* orthorhombic BaRhPb (2 1 0) (space group Pnma): r2SCAN+rVV10 work function 2.97 eV
* cubic Nb<sub>3</sub>Ni (2 1 0) (space group Pm-3n), spin-restricted: DFT (r2SCAN) work function 3.99 eV
* orthorhombic Y<sub>3</sub>Pd<sub>2</sub>Zn<sub>9</sub> (1 1 2) (space group Immm): DFT (r2SCAN) work function 3.53 eV
* tetragonal Pd<sub>5</sub>Cd<sub>2</sub>In (1 0 0) (space group I4/mmm): r2SCAN+rVV10 work function 4.50 eV
* cubic TaGe (1 1 0) (space group P2<sub>1</sub>3): DFT (r2SCAN) work function 4.69 eV
* tetragonal Ta<sub>4</sub>NiAl (3 1 0) (space group P4/mcc), spin-restricted: DFT (r2SCAN) work function 4.23 eV
* monoclinic Ti<sub>2</sub>Mo<sub>2</sub>C<sub>3</sub> (1 0 1) (space group C2/m): DFT (r2SCAN) work function 4.10 eV
* tetragonal CaCu<sub>4</sub>P<sub>3</sub> (1 0 1) (space group P4/mmm): DFT (r2SCAN) work function 3.11 eV
* PdCu5Al2 (space group P4/mmm), (111) surface: DFT (r2SCAN) work function 4.67 eV
* cubic Mg<sub>2</sub>Ir<sub>6</sub>B (3 3 1) (space group Fm-3m): DFT (r2SCAN) work function 4.73 eV
* ScGe2 (space group Cmcm), (061) surface: DFT (LDA) work function 4.20 eV
* Y4CuS3 (space group Cmmm), (201) surface: DFT (r2SCAN) work function 2.87 eV
* tetragonal LaCoGe<sub>3</sub> (1 0 0) (space group I4mm), spin-restricted: DFT (r2SCAN) work function 3.96 eV
* monoclinic trititanium pentoxide (1 0 2) (space group C2/m): DFT (r2SCAN) work function 3.32 eV
* Ni2GaAl2 (space group P-3m1), (01-11) surface, no spin: DFT (r2SCAN) work function 4.42 eV
* trigonal La<sub>2</sub>Al<sub>7</sub> (11-21) (space group P-3m1): DFT (r2SCAN) work function 3.78 eV
* monoclinic Zr<sub>2</sub>Se<sub>2</sub>S (0 1 0) (space group C2/m): DFT (r2SCAN) work function 4.27 eV
* half-Heusler MgCuSb (space group F-43m), (100) surface: DFT (r2SCAN) work function 4.00 eV
* orthorhombic Pd<sub>4</sub>Au<sub>3</sub> (0 1 5) (space group Immm): DFT (r2SCAN) work function 5.17 eV
* BaZn3Al2 (space group Cmcm), (001) surface: r2SCAN+rVV10 work function 3.82 eV
* tetragonal CsCoP (0 0 1) (space group P4/nmm): r2SCAN+rVV10 work function 2.37 eV
* monoclinic Ca<sub>4</sub>Ni<sub>2</sub>RuC<sub>5</sub> (0 0 1) (space group C2), spin-restricted: DFT (r2SCAN) work function 2.21 eV
* tetragonal Hf<sub>3</sub>Si<sub>2</sub> (2 0 1) (space group P4/mbm): r2SCAN+rVV10 work function 4.29 eV
* hexagonal Lu<sub>5</sub>In<sub>3</sub> (10-12) (space group P6<sub>3</sub>/mcm): DFT (r2SCAN) work function 3.81 eV